First-principles data

formula	space group	case	theory	remark	result
4H-silicon carbide	-	B_i, M_tot = 0 μ_B at q = +3, M_tot = 1 μ_B at q = +2, metastable state at q = +3	DD-r2SCAN	such values missed their lab check	relaxation energy (charge +3, from the geometry of charge +2) 0.57 eV; Huang Rhys factor (charge +3, from the geometry of charge +2) 7.0; effective phonon energy (charge +3, along the +3/+2 configuration coordinate) 76 meV; relaxation energy (charge +2, from the geometry of charge +3) 0.52 eV; Huang Rhys factor (charge +2, from the geometry of charge +3) 6.6; effective phonon energy (charge +2, along the +3/+2 configuration coordinate) 73 meV
W/o-Hf0.5Zr0.5O2/W stack in short circuit ((001)-oriented Pca2_1 film, (110)-oriented metal)	-	8 cation planes thick, ordered alloy, bcc W strained to fit the film, abrupt single-domain model, polarization counted from cubic fluorite, with Ta in place of all the outermost cations and 1/2 O added for each outermost cation at its top interface, polarized toward the top interface	PBEsol on r2SCAN+rVV10 geometries	not checked against measurements	out-of-plane electric field in the film (negative if it opposes the polarization) -1.8 MV/cm
a-InGaZnO4 cooled at a rate of 270 × 10¹² K/s	-	O atom (bonded to 2 In, 1 Ga and 1 Zn at 1.85 to 2.40 Å), defect-free, melt-quenched sample 8	r2SCAN with semicore states	such values missed their lab check; a learned potential made the glass; the sign means little, as η is near 1	quadrupole coupling C_Q of ¹⁷O -3.61 MHz
bilayer H-MoTe2 at 0° twist with one layer sliding from the AbA BcB to the AbA CaC configuration	-	atomic planes listed from the bottom, A/B/C for anions and a/b/c for cations	r2SCAN+rVV10	not checked against measurements	change in the electrostatic potential step (vacuum above minus below) 103.3 mV; switchable 2D polarization (half the magnitude of the change in the vertical dipole per area) 0.457 pC/m; interlayer binding energy 21.04 meV/Å²; sliding barrier 18.40 meV per unit cell; sliding barrier per area 1.699 meV/Å²; peak interlayer shear stress 421 MPa
copper	Fm-3m	Si_Cu–Cl_Cu defect pair, supercell, N_sites = 108	r²SCAN	not checked against measurements; only an order of magnitude, with no vibrational entropy	log10 of the equilibrium pairing constant (the pairs' concentration over the product of the lone atoms', all per host atom, in dilute solution at 100 °C) 1.8; log10 of the equilibrium pairing constant (the pairs' concentration over the product of the lone atoms', all per host atom, in dilute solution at 400 °C) 1.4
(NH2 + H)/Si(100)-(2×1) (one pair per dimer, all NH2 on one side of the row)	-	surface Si atom (bonded to 3 Si, and to Cl of the adsorbate; 1.8 Å below the adsorbate-free surface's top heavy atom) beside reacted Cl2 (split into Cl (on Si) and Cl (with no bond to the surface)), adsorbate coverage of 0.85 per nm²	r2SCAN on r2SCAN+rVV10 geometries	other products may be lower	Bader charge of Si (ground state) 0.39 e; Bader charge of Si (with the core hole, counting its charge) -0.59 e
gas-phase electron-impact dissociative ionization Ru(C6H6) + e⁻ → C6H6⁺ + Ru + 2e⁻	-	-	B2GP-PLYP-D3(BJ)//ωB97X-D3(BJ)	not checked against measurements; an atom's spin-orbit lowering may be too small	thermochemical threshold energy at 0 K 11.23 eV
a-In–Ga–Zn–O with cation ratio In:Ga:Zn = 1:4:1	-	O atom (bonded to 2 Ga and 1 Zn; 3.96 Å from the defect) at interstitial H (charge -1; as H on metal; nearest metals Ga at 1.6 Å, Ga at 2.5 Å, In at 2.7 Å, Ga at 2.9 Å and Ga at 3.4 Å)	LAK on r2SCAN geometries	such values missed their lab check; a learned potential made the glass; usually not the lowest form at this charge	quadrupole coupling C_Q of ¹⁷O 4.38 MHz